Formula & Symmetry & Case & Functional & Remark & Result \\
\hline
Sc3MgIn & Cmcm & - & r2SCAN & - & shear modulus of elasticity 35 GPa; Young's modulus 88 GPa \\
Sr$_{3}$Mg$_{7}$Ga$_{4}$(012) surface & Immm, orthorhombic & - & r2SCAN & - & electron work function 3.25 eV \\
Er3O4Cl & Cmcm & - & r2SCAN, harmonic & - & min ω$_{opt}$(Γ) (r2SCAN, < 0 if imaginary) 44 cm^-1; r2SCAN maximum zone-center phonon frequency without the nonanalytic correction 635 cm^-1; r2SCAN frequency of the softest cell-doubling mode (imaginary shown as negative) 16 cm^-1; softest unstable phonon frequency calculated with the r2SCAN functional (negative, or 0 if there is none) 0 cm^-1; maximum phonon energy ħω_max (r²SCAN) 687 cm^-1; average phonon frequency (r2SCAN) 291 cm^-1 \\
CaSiO$_{3}$ & P2$_{1}$/c, monoclinic & - & r2SCAN with the gap of HSE06, with independent particles & - & optical constant k of the film at 193 nm 0.00; n$_{film}$(193 nm) 1.88 \\
Ti$_{2}$Re(01$\bar{1}$1) surface & P$\bar{3}$m1, trigonal & - & r2SCAN & - & electron work function 4.52 eV \\
Dy$_{2}$ZrS$_{5}$ & Pnma, orthorhombic & - & r2SCAN & 4f moments left out & net magnetization 0.00 μB/atom \\
K4GeSe4 & Pnma & - & r2SCAN+rVV10 & - & cell volume per atom 32.4 Å3/atom \\
Cu$_{2}$MgSiSeS$_{3}$ & Cm, monoclinic & - & ensemble Monte Carlo (on r2SCAN's valleys corrected by HSE06) & - & 600 K electron v$_{avg}$ from x = 0 to 50 nm under an applied field of 100 kV/cm 1.04 10⁷ cm/s; 600 K electron drift velocity under an applied field of 100 kV/cm 0.79 10⁷ cm/s \\
chalcopyrite MgGeAs$_{2}$ & - & - & Boltzmann equation in the hybrid HSE06 & - & ratio of coherences' conductivity κ$_{C}$ to total lattice thermal conductivity at 300 K (Boltzmann equation, HSE06) 1.01 %; ratio of κ$_{L}$ along the most conductive direction to that along the least conductive at 300 K (Boltzmann transport, HSE06) 1.14; min. principal κ$_{L}$ (300 K, BTE, HSE06) 15.05 W m-1 K-1; mode-averaged relative phonon linewidth ⟨Γ/ω⟩ (HSE06 + BTE, 300 K) 0.61 %; κ$_{l}$,avg (HSE06, T = 300 K) 15.74 W m-1 K-1 \\
FeCo$_{3}$Al$_{2}$(10$\bar{1}$0) surface & P$\bar{3}$m1, trigonal & - & r2SCAN+rVV10 & - & surface energy per unit area 2.92 J/m^2 \\
Cu$_{2}$CdSiSe$_{2}$S$_{2}$ & C2, monoclinic & temperature: 300, mass of: Cd, mass: 65.4 & Boltzmann equation in r2SCAN, with Cd's mass set to 65.4 & - & orientation-averaged phonon thermal conductivity at 300 K from the Boltzmann transport equation using r²SCAN and a modified mass for one element 3.41 W m-1 K-1; largest principal value of the r2SCAN BTE lattice thermal conductivity tensor at 300 K with the mass of one element artificially altered 3.66 W m-1 K-1; minimum over directions of the lattice thermal conductivity κ$_{l}$ at 300 K from r2SCAN Boltzmann transport with mass substitution on one element 3.10 W m-1 K-1; lattice thermal conductivity anisotropy κ$_{max}$/κ$_{min}$ at 300 K with one element's mass changed (BTE, r2SCAN) 1.18; direction-averaged κ$_{L}$ at 300 K without isotope scattering (r2SCAN phonon BTE, modified atomic mass for one element) 3.44 W m-1 K-1; r²SCAN BTE mode-averaged phonon linewidth normalized by frequency at 300 K with mass substitution on one element 3.22 % \\
HgZnSn$_{2}$As$_{4}$ & I$\bar{4}$, tetragonal & - & r2SCAN+rVV10 & - & theoretical density 6.30 g cm⁻³; energy above the lowest-energy combination of other phases 14 meV atom⁻¹; atomisation energy per atom 2.84 eV/atom; D(E$_{F}$) 0.002 per eV per atom \\